* uncharged 180° domain wall in an SnS-type monolayer of SiTe, wall begun between two rows, 2 walls / 6 cells: r2SCAN+rVV10 (remark: not checked against measurements; the wall may be at a saddle, and functionals differ widely) max. polar off-centering between DWs divided by the monodomain value 0.54